Formula & Symmetry & Case & Theory & Remark & Result \\
\hline
In₄CuMgS₈ & F4̄3m & - & LDA & doubtful & density of states within about 0.4 eV of the Fermi energy 0.310 states/eV per atom \\
SnNbS₂ & P6₃/mmc & Al substitutional on Sn (AlSn), 1 in 8 & PBE & - & density of states within about 0.4 eV of the Fermi energy 0.347 states/eV per atom \\
Ti2NbTa2C5 & R3m & N substituting for C (next to 3 Nb and 3 Ta), 6.67% N & PBEsol & doubtful: the average over energy may be far from the value at the Fermi level itself, and can even change the other way & density of states within about 0.4 eV of the Fermi energy 0.291 states/eV per atom \\
CoAgAl4 & R-3m & Zn substituting for Co, 1 in 4 & LDA & - & density of states within about 0.4 eV of the Fermi energy 0.449 states/eV per atom \\
Al₅CoMoTi & P4/mmm & - & PBE & - & density of states within about 0.4 eV of the Fermi energy 0.741 states/eV per atom \\
TaHfTe₄ & P3̄m1 & neutral Ta vacancy (VTa), 24-atom cell & PBE+D3(BJ) & - & density of states within about 0.4 eV of the Fermi energy 0.462 states/eV per atom \\
Al4Hf2C5 & C2/m & N substituting for C (next to 5 Al), 1 in 15 & PBEsol & - & density of states within about 0.4 eV of the Fermi energy 0.089 states/eV per atom \\
TaSi₂ & P3₂12 & neutral O interstitial defect (Oᵢ), 27-atom cell & PBEsol & - & density of states within about 0.4 eV of the Fermi energy 0.286 states/eV per atom \\
ordered Sn₀.₅Ge₀.₅ & Pmma & In substitutional on Sn (InSn), 25% In & LDA & - & density of states within about 0.4 eV of the Fermi energy 0.161 states/eV per atom \\
ordered Hf₀.₇₅Ti₀.₂₅N & Pmmm & - & r²SCAN & - & density of states within about 0.4 eV of the Fermi energy 0.327 states/eV per atom \\
MoTiN₂ & P3m1 & neutral Mo vacancy (VMo) (site 1 of 2), 32-atom cell & r²SCAN & - & density of states within about 0.4 eV of the Fermi energy 0.402 states/eV per atom; electron spin polarization in an energy window around EF -7.28 %; total spin moment per cell 1.97 μB; largest atomic spin magnetic moment 0.422 μB \\
SnSi₅Ge₅C & Pm & In substitutional on Si (InSi) (site 1 of 5), 1 in 10 & r²SCAN & - & density of states within about 0.4 eV of the Fermi energy 0.116 states/eV per atom \\
Nb₂Ti₂HfC₂N₃ & Imm2 & - & r2SCAN+rVV10 & - & density of states within about 0.4 eV of the Fermi energy 0.382 states/eV per atom \\
alpha-Zr & - & substitutional Nb (NbZr), 1 in 36 & AM05 & - & density of states within about 0.4 eV of the Fermi energy 1.223 states/eV per atom \\
Si₂CGe & P3m1 & - & PBEsol & - & density of states within about 0.4 eV of the Fermi energy 0.197 states/eV per atom \\
SnTiZrSe₆ & - & two-dimensional (2D) nanosheet & r²SCAN & - & density of states within about 0.4 eV of the Fermi energy 0.104 states/eV per atom \\